Calculated properties

compound, symmetry, theory, formation energy [eV atom⁻¹]
SnTh3, Pm-3m, r²SCAN, -0.3